Simulation summary

- cubic scandium trialuminide (Pm-3m, No. 221), Cr_Al at the (111) CTB: r²SCAN net atomic charge of Cr from Bader analysis, site nearest the fault plane -0.21 e, nearest-neighbour distance of Cr at the site closest to the fault plane 2.776 Å, Q_Bader(Cr), far from the fault -0.16 e, Cr nearest-neighbour distance far from the fault plane 2.84 Å, relaxation volume Ω_rel in the bulk-like region distant from the fault 2.2 Å3
- NiSi (Pnma), Y on Si's site: r²SCAN QTAIM atomic charge q(Y) 1.58 e, Y magnetic moment 0.0 Bohr magnetons, relaxation volume ΔV_rel 14.3 Å3, minimum Y-Ni distance 2.50 Å, minimum Y-Si distance 2.84 Å
- reaction 2 RuCl4(g) + 17 SiH2Cl2(g) → Ru2Si3(s) + 14 SiHCl3(g) + 10 H2(g): CCSD(T) with measured sublimation enthalpies and rev-vdW-DF2's formation energy of the solid heat of reaction at 298 K (ΔH) -16.56 eV
- bromine–krypton neutral-atom pair in isolation, zero of energy at infinitely separated atoms, lowest electronic state obtained: scalar-relativistic r2SCAN (remark: not checked against measurements) interaction energy ΔE_int at 2.2 Å 2.091 eV, interaction energy ΔE_int at 2.4 Å 0.882 eV, interaction energy ΔE_int at 2.6 Å 0.318 eV, interaction energy ΔE_int at 2.8 Å 0.073 eV, interaction energy ΔE_int at 3 Å -0.022 eV
- HO2 on clean Cu(111), undissociated, 1.14 molecules/nm²: r2SCAN+rVV10 (remark: at best metastable, as a reacted form is lower in r2SCAN+rVV10) q_ads (Bader, net) -0.66 e, adsorbate-induced work-function shift, Δφ -0.23 eV, modulus of the adsorbate's Hirshfeld-projected spin magnetic moment 0.00 Bohr magnetons
- thermal ALD of Al3Ta on Al-terminated Al3Ta(110) from TaF5, then Al(CH3)2Cl, then H2, doses: 10 Pa for 2 s then 100 Pa for 10 s then 100 Pa for 10 s, with 5 s purges: a mean-field microkinetic model on RPBE//rev-vdW-DF2 (worse than guessing on published processes) (remark: this model missed its lab check; saturation is unsure, as dense layers rebuild the surface; self-limited growth, off the film's composition; the amount may depend on the film's assumed reach) net areal density of Al atoms added per cycle at 300 °C 6.0 atoms/nm², net areal density of Ta atoms added per cycle at 300 °C 5.4 atoms/nm²
- Si(100)-(2×1), with one H on each dimer atom, reaction Si-H* + SiH2I2 → Si-I* + SiH3I, 1.18 nm² cell, gas at 10 Pa: transition-state theory on r2SCAN+rVV10 (remark: this method missed its lab check on sticking probabilities) log10(net TOF / s⁻¹) at 150 °C, without competing reactions -13.2, log10(net TOF / s⁻¹) at 250 °C, without competing reactions -10.6, log10(net TOF / s⁻¹) at 350 °C, without competing reactions -8.9, log10(net TOF / s⁻¹) at 450 °C, without competing reactions -7.6
- one adsorbed Os atom at an A-type step (square, {100}-like step face) on Os(0001): transition-state theory on PBEsol with r2SCAN+rVV10's prefactor (remark: the same calculation in r2SCAN+rVV10 missed its lab check on barriers) periphery-diffusion hopping rate per path along the foot of the step at 25 °C 3.3e-19 s⁻¹, periphery-diffusion hopping rate per path along the foot of the step at 100 °C 6.3e-13 s⁻¹, periphery-diffusion hopping rate per path along the foot of the step at 250 °C 9.2e-06 s⁻¹, periphery-diffusion hopping rate per path along the foot of the step at 400 °C 0.086 s⁻¹